formula  case  functional  remark  result
OH-terminated amorphous SiO2 (4.1 OH nm⁻²)  band of the wag of CH2 bonded to C and Si (one mode per cell) at the reacting site after the step O-H* + O-Si(nPr)Cl2* → (O)2Si(nPr)Cl* + HCl (earlier: Si(nPr)Cl3 binds at O-H and loses Cl as HCl), supercell cross-section 1.5 nm²  GGA-PBEsol  not checked against measurements; one small patch, and a learned potential made the glass; the product may have lower forms; rough, from few k-points  total in-plane IR intensity per cell (both components added) 4.8 km/mol
amorphous InGaZnO4 with 6.9 OH per nm²  band of the rock of CH3 bonded to C (mixed with the C-C stretch of CH3 bonded to C; the 3rd highest in wavenumber of 3 such; 2 modes per cell) at the reacting site after the step O-AlMe(OiPr)* + H2O → O-Al(OH)(OiPr)* + CH4 (earlier: AlMe2(OiPr) monomer binds at O-H and loses Me as CH4), 1.2 nm² cell  rev-vdW-DF2  not checked against measurements; one small patch, and a learned potential made the glass; the product may have lower forms  IR intensity per cell with the field normal to the surface 1.4 km/mol
Si(001)-(2×1) slab with the remaining surface sites passivated by hydrogen  band of the antisymmetric Si-H stretch of SiH3 bonded to Si (2 modes per cell) at the reacting site after the step SiH3Cl(g) → SiH3* + Cl* (at the two atoms of one dimer (bare Si and bare Si)), supercell cross-section 2.4 nm²  GGA-PBEsol  not checked against measurements; the product may have lower forms; rough, from few k-points  total in-plane IR intensity per cell (both components added) 140 km/mol
NH2/NH-terminated β-Si3N4(0001) (6.0 NH2 nm⁻², 6.0 NH nm⁻²)  band of the wag of NH2 bonded to Hf (mixed with the bend of NH bonded to Hf and Si; one mode per cell) at the reacting site after the step N-H* + N-Hf(NH2)3* → (N)2Hf(NH2)2* + NH3 (earlier: HfCl4 binds at N-H and loses Cl as HCl, then NH3 replaces the grafted group's Cl with NH2, releasing HCl (three times)), supercell cross-section 1.5 nm²  rev-vdW-DF2  not checked against measurements; the product may have lower forms; less sure, as it couples to atoms that were held  IR intensity per cell with the field normal to the surface 1.4 km/mol
hydroxylated α-Al2O3(0001), with 15.3 bridging OH per nm²  band of the rock of CH3 bonded to Si (the 2nd highest in wavenumber of 3 such; 2 modes per cell) at the reacting site before the step O-SiMe3* + ZnEt2 → O-ZnEt* + SiMe3Et (earlier: SiMe3(NMe2) binds at O-H and loses NMe2 as HNMe2), 1.4 nm² cell  GGA-PBEsol  not checked against measurements  IR intensity per cell with the field normal to the surface 2.0 km/mol
pristine Ru(0001)  band of the antisymmetric N-C stretch of CH3 bonded to N (mixed with the rock of CH3 bonded to N; one mode per cell) at the reacting site before the step NMe2* → NMe* + CH3* (earlier: NMe2 is adsorbed alone), supercell cross-section 1.0 nm²  r2SCAN+rVV10  not checked against measurements  IR intensity per cell with the field normal to the surface 0.0 km/mol